[DFT (r2SCAN)] MgZnO2 in space group Pmc2₁ with 3.12% W substitution on the Mg sublattice, 6.6×10²⁰ cm⁻³, ordered alloy, neutral dopants (periodic supercell), pristine r2SCAN lattice, site symmetry C_s, spin-orbit coupling excluded (remark: the same calculation in HSE06 missed its lab check; another form is close in energy, and other methods may prefer it): calculated bandgap shift upon doping, measured between the host-like band edges = 0.130 eV